DFT results

Hf₄TiCr (Amm2, #38) by LDA -> D(E) averaged from about 0.2 eV below to about 0.2 eV above EF 1.335 states/eV per atom
Co₄Ni₅Pt (Amm2, #38) by SOGGA11 -> D(E) averaged from about 0.2 eV below to about 0.2 eV above EF 1.159 states/eV per atom, spin polarization P close to the Fermi level -68.41 %, maximum site-projected spin moment 1.670 Bohr magnetons